Crystal, Symmetry, Theory, Result
AcCoIrO6, P312, r²SCAN+U, principal component of the electric field gradient at the iridium site 9.94 ×10²¹ V/m²; EFG asymmetry (Ir) 0.00; modulus of the iridium nuclear quadrupole coupling e²Qq/h 196 MHz; highest Ir NQR frequency 98.0 MHz
YMg₃Ir, P2₁/m, DFT-r2SCAN, principal component of the electric field gradient at the iridium site 26.6 ×10²¹ V/m²; EFG asymmetry (Ir) 0.40; modulus of the iridium nuclear quadrupole coupling e²Qq/h 524 MHz; highest Ir NQR frequency 269 MHz
Rb₃AuF₈, P6₃mc, DFT-r2SCAN, principal component of the electric field gradient at the gold site -0.76 ×10²¹ V/m²; EFG asymmetry (Au) 0.00
FeVSe3, P21, r²SCAN+rVV10, principal component of the electric field gradient at the iron site 4.15 ×10²¹ V/m²; EFG asymmetry (Fe) 0.35; principal component of the electric field gradient at the vanadium site -5.45 ×10²¹ V/m²; EFG asymmetry (V) 0.78; modulus of the vanadium nuclear quadrupole coupling e²Qq/h 6.85 MHz; highest V NQR frequency 1.37 MHz
Sr₂Au₂Al₃, C2/m, DFT-r2SCAN, principal component of the electric field gradient at the gold site -13.1 ×10²¹ V/m²; EFG asymmetry (Au) 0.76
CrMnIr2, P4/mmm, DFT-r2SCAN, principal component of the electric field gradient at the manganese site -0.40 ×10²¹ V/m²
Rb₄HgP₂S₈, P1̄, r²SCAN+rVV10, principal component of the electric field gradient at the mercury site -70.0 ×10²¹ V/m²; EFG asymmetry (Hg) 0.24; modulus of the mercury nuclear quadrupole coupling e²Qq/h 655 MHz; highest Hg NQR frequency 331 MHz
Ba₂OsO₅(OH), Cm, DFT-r2SCAN, principal component of the electric field gradient at the osmium site 22.4 ×10²¹ V/m²; EFG asymmetry (Os) 0.82
Mg₂PdAu, P4/mmm, DFT-r2SCAN, principal component of the electric field gradient at the gold site 9.12 ×10²¹ V/m²; EFG asymmetry (Au) 0.00; modulus of the gold nuclear quadrupole coupling e²Qq/h 121 MHz; highest Au NQR frequency 60.3 MHz
PdIrVS₄, Imma, DFT-r2SCAN, principal component of the electric field gradient at the iridium site -6.45 ×10²¹ V/m²; EFG asymmetry (Ir) 0.10; modulus of the iridium nuclear quadrupole coupling e²Qq/h 127 MHz; highest Ir NQR frequency 63.7 MHz
Ca2NpIr3, R-3m, DFT-r2SCAN, principal component of the electric field gradient at the iridium site 52.2 ×10²¹ V/m²; EFG asymmetry (Ir) 0.01
HgGa₂Br₆, C2/c, r²SCAN+rVV10, principal component of the electric field gradient at the mercury site -13.3 ×10²¹ V/m²; EFG asymmetry (Hg) 0.07; modulus of the mercury nuclear quadrupole coupling e²Qq/h 124 MHz; highest Hg NQR frequency 62.3 MHz
AgCu₂IrCl₈, P1̄, r²SCAN+U, principal component of the electric field gradient at the iridium site 9.80 ×10²¹ V/m²; EFG asymmetry (Ir) 0.64; modulus of the iridium nuclear quadrupole coupling e²Qq/h 193 MHz; highest Ir NQR frequency 103 MHz
Sc₆IrSn₂, P6̄2m, DFT-r2SCAN, principal component of the electric field gradient at the iridium site 33.6 ×10²¹ V/m²; EFG asymmetry (Ir) 0.00; modulus of the iridium nuclear quadrupole coupling e²Qq/h 663 MHz; highest Ir NQR frequency 332 MHz
Y2Ir3Ge, R-3m, DFT-r2SCAN, principal component of the electric field gradient at the iridium site 22.1 ×10²¹ V/m²; EFG asymmetry (Ir) 0.88; modulus of the iridium nuclear quadrupole coupling e²Qq/h 437 MHz; highest Ir NQR frequency 245 MHz
BaIrPdGa2, P4/nmm, DFT-r2SCAN, principal component of the electric field gradient at the iridium site -12.2 ×10²¹ V/m²; EFG asymmetry (Ir) 0.00
Hf₂Ir₅Ge, Pbam, DFT-r2SCAN, principal component of the electric field gradient at the hafnium site -7.17 ×10²¹ V/m²; modulus of the hafnium nuclear quadrupole coupling e²Qq/h 584 MHz; highest Hf NQR frequency 125 MHz
TaV₅Ir₂, P4̄m2, DFT-r2SCAN, principal component of the electric field gradient at the iridium site -3.41 ×10²¹ V/m²; EFG asymmetry (Ir) 0.10
Ti₂FeIrSb₂, R3m, DFT-r2SCAN, principal component of the electric field gradient at the iridium site -2.19 ×10²¹ V/m²; EFG asymmetry (Ir) 0.00; modulus of the iridium nuclear quadrupole coupling e²Qq/h 43.1 MHz; highest Ir NQR frequency 21.6 MHz
Ba₃Au₂P₄, C2/m, r²SCAN+rVV10, principal component of the electric field gradient at the gold site 39.1 ×10²¹ V/m²; EFG asymmetry (Au) 0.15; modulus of the gold nuclear quadrupole coupling e²Qq/h 517 MHz; highest Au NQR frequency 260 MHz
Rb₃AgHg₂Cl₈, P3̄m1, r²SCAN+rVV10, principal component of the electric field gradient at the mercury site -22.0 ×10²¹ V/m²; EFG asymmetry (Hg) 0.00; modulus of the mercury nuclear quadrupole coupling e²Qq/h 206 MHz; highest Hg NQR frequency 103 MHz
K₂La₂IrO₇, R3̄c, DFT-r2SCAN, principal component of the electric field gradient at the iridium site 4.13 ×10²¹ V/m²; EFG asymmetry (Ir) 0.04; modulus of the iridium nuclear quadrupole coupling e²Qq/h 81.6 MHz; highest Ir NQR frequency 40.8 MHz
La13Ag2, P-1, DFT-r2SCAN, principal component of the electric field gradient at the silver site 2.49 ×10²¹ V/m²; EFG asymmetry (Ag) 0.61
cesium auride oxide, P6₃/mmc, r²SCAN+rVV10, principal component of the electric field gradient at the gold site -2.75 ×10²¹ V/m²; EFG asymmetry (Au) 0.00
Sc₅Au₃, P6₃/mcm, DFT-r2SCAN, principal component of the electric field gradient at the gold site 14.8 ×10²¹ V/m²; EFG asymmetry (Au) 0.55; modulus of the gold nuclear quadrupole coupling e²Qq/h 195 MHz; highest Au NQR frequency 102 MHz
CaIrZnGa, Cmc21, DFT-r2SCAN, principal component of the electric field gradient at the iridium site -4.94 ×10²¹ V/m²; EFG asymmetry (Ir) 0.06
Mg₆PtIn₂, P6̄2m, DFT-r2SCAN, principal component of the electric field gradient at the platinum site 13.2 ×10²¹ V/m²; EFG asymmetry (Pt) 0.00
GdNi₂Hg, Pmma, DFT-r2SCAN, principal component of the electric field gradient at the mercury site -16.6 ×10²¹ V/m²; EFG asymmetry (Hg) 0.91
SrPt₄Zn₈, I4/mmm, DFT-r2SCAN, principal component of the electric field gradient at the platinum site -20.1 ×10²¹ V/m²; EFG asymmetry (Pt) 0.10
CsTlHgS₂, P2/c, r²SCAN+rVV10, principal component of the electric field gradient at the mercury site -68.9 ×10²¹ V/m²; EFG asymmetry (Hg) 0.07; modulus of the mercury nuclear quadrupole coupling e²Qq/h 645 MHz; highest Hg NQR frequency 323 MHz
LaRhBr, R3̄m, r²SCAN+rVV10, principal component of the electric field gradient at the rhodium site 3.35 ×10²¹ V/m²; EFG asymmetry (Rh) 0.00
La₂PtAu₂, C2/m, DFT-r2SCAN, principal component of the electric field gradient at the platinum site -30.8 ×10²¹ V/m²; EFG asymmetry (Pt) 0.78